Simulation summary

formula; symmetry; system; functional; remark; density of states within about 0.4 eV of the Fermi level [states/eV per atom]
BaGe5; Imma; As substituting for Ge (site 1 of 3), 10% As; rev-vdW-DF2; -; 0.333
TiPt8; I4/mmm; -; PBE; -; 0.867
Zr2AuSe4; Fd-3m; -; PBEsol; doubtful; 0.402
cubic Laves phase lanthanum dialuminide; Fd-3m; -; r²SCAN; -; 0.525